Computed values

Within DFT (PBEsol), the (10-10) surface of 6H-zinc sulfide (P63mc, No. 186) (7.7 Å film) is found to have a computed band-gap energy of 0.97 eV. As measured, bulk ZnS (6H, P63mc) has a band gap of 3.84 eV.

The (111) surface of fluorite-type cobalt disilicide (15.3 Å film) was studied in DFT (PBEsol), where its DOS within ~0.2 eV of E_F equals 0.466 states/eV per atom.